trigonal CdNa2TeS (P3m1, trigonal) by r2SCAN → r2SCAN band gap without spin-orbit coupling 1.96 eV
Zr2Rh5Si (Pbam) by r2SCAN → absorption cross section per particle volume (C_abs/V) for a small sphere immersed in water, 400 to 700 nm 8.5 μm²/μm³, absorption cross section per particle volume (C_abs/V) for a small sphere immersed in water, 700 to 1350 nm 3.4 μm²/μm³